Simulation summary

polar orthorhombic (Pca21) ZrO₂ with Ni on 6.25% of the cation sites and compensating vacancies on 3.12% of the O sites, stress-free, one Zr₃₀Ni₂O₆₂ SQS, monodomain, 1 = long axis, 3 = polarization direction with fluorite as the nonpolar reference / DFT-PBEsol (remark: not checked against measurements) / elastic constant C11 316 GPa / elastic constant C22 353 GPa / elastic constant C33 357 GPa / elastic constant C23 128 GPa / elastic constant C13 104 GPa / elastic constant C12 134 GPa
gaseous SiH(NEt2)2, name: bis(diethylamido)hydridosilicon / binary-encounter-Bethe (BEB) theory on Hartree-Fock orbitals with an ωB97M-V threshold (remark: not checked against measurements) / total electron-impact ionization cross section at 50 eV 27.3 Å² / total electron-impact ionization cross section at 70 eV 29.0 Å² / total electron-impact ionization cross section at 100 eV 28.2 Å² / total electron-impact ionization cross section at 200 eV 22.3 Å² / total electron-impact ionization cross section at 500 eV 13.0 Å² / total electron-impact ionization cross section at 1000 eV 7.88 Å²
gas-phase reaction W(NEt2)6 + NH3 → W(NH2)(NEt2)5 + HNEt2 / PBE0-D3(BJ) (remark: not checked against measurements; the barrier from the reactants' complex may be much higher) / activation enthalpy at 298 K (one step, from separated reactants) 282.7 kJ/mol / activation entropy at 298 K and 1 bar (one step, from separated reactants) -178 J/(mol K)
reduced-density amorphous InGaZnO₄ (ρ = 5.53 g cm⁻³), In atom (neighbours O at 2.00, 2.08, 2.14, 2.15 and 2.65 Å; nearest metal In at 3.11 Å; 4.82 Å from the defect) at an O vacancy (charge +1; the missing O was bonded to 2 Ga and 3 Zn; nearest metals Ga at 1.6 Å, Zn at 2.3 Å, Zn at 2.4 Å, Ga at 2.4 Å and Zn at 2.4 Å) / HSE06 on r2SCAN geometries (remark: not checked against measurements; a learned potential made the glass; this method's Ga and In couplings were 30 to 70% too small in two measured radicals; the isotropic part lacks core polarization; this form is never the stable one in HSE06) / isotropic ¹¹⁵In hyperfine coupling 53.2 MHz / principal ¹¹⁵In hyperfine value (smallest in size) 52.2 MHz / principal ¹¹⁵In hyperfine value (middle in size) 52.3 MHz / principal ¹¹⁵In hyperfine value (largest in size) 55.2 MHz
amorphous In-Ga-Zn oxide (In:Ga:Zn = 1:1:4), Zn atom (bonded to 3 O and 1 H; to 4 O without the defect; 1.77 Å from the defect) at an O vacancy holding one H (charge +1; as H on metal; the missing O was bonded to 4 Zn; nearest metals Zn at 2.0 Å, Zn at 2.0 Å, Zn at 2.0 Å, Zn at 3.0 Å and Zn at 3.4 Å) / DFT-r2SCAN (remark: not checked against measurements; a learned potential made the glass; without the cell's charged background, about 0.2 eV higher per unit of positive charge; with the core hole its sign may differ) / initial-state Zn 1s binding-energy shift (relative to its element's mean in the defect-free film) 0.73 eV / initial-state Zn 1s binding-energy shift (relative to the same atom without the defect) 0.88 eV
gaseous TiCl3(SMe), name: trichloro(methanethiolato)titanium / ωB97M-V//ωB97X-D3(BJ) (remark: not checked against measurements; unsure, as CCSD(T) disagrees) / adiabatic electron affinity 2.86 eV / anion vertical detachment energy 3.21 eV
gas-phase conversion of SiH(CH₃)₃ to SiH(CH₃)₂(OCHO) via protonolysis by HCOOH with release of CH₄ / ωB97X-D3(BJ) / reaction entropy at 298 K and 1 bar -20.0 J/(mol K) / zero-point contribution to the reaction enthalpy -2.6 kJ/mol
amorphous indium gallium zinc oxide with an atomic ratio of In:Ga:Zn = 2:1:1, O atom (bonded to 3 In and 1 Ga at 1.97 to 2.34 Å), quenched, defect-free, sample ID 2 / r2SCAN with semicore states (remark: such values missed their lab check; a learned potential made the glass) / quadrupole coupling C_Q of ¹⁷O -3.70 MHz